{"formula": "(101) surface of α-cristobalite SiO2 with a single-silanol density of 4.9 nm⁻²", "case": "O atom (in C8H13HfO; bonded to C and Hf; accepting an H bond from O) of the adsorbed product of the step O-H* + Hf(MeCp)2Me(OMe) → O-Hf(MeCp)Me(OMe)* + MeCpH, surface coverage 0.61 nm⁻²", "xc": "r2SCAN on r2SCAN+rVV10 geometries", "remark": "the product may have lower forms", "Bader charge of O (ground state) [e]": -1.21, "Bader charge of O (with the core hole, counting its charge) [e]": -0.70, "adsorbate's gain of Bader electrons with the core hole (which overstates the charge transfer)": 0.13}